Computed values

Task: estimate the DFT (r2SCAN) result for BaIrAgH6 [F-43m].
Answer: volumetric mass density 6.67 g/cc, energy relative to competing phases 86 meV/atom and cohesive energy 3.26 eV per atom

Task: estimate the DFT (r2SCAN) result for BaSr2Au8Sn3 [Pnnm].
Answer: volumetric mass density 11.25 g/cc, energy relative to competing phases 7 meV/atom, cohesive energy 3.66 eV per atom and total density of states (TDOS) at EF 0.29 per eV per atom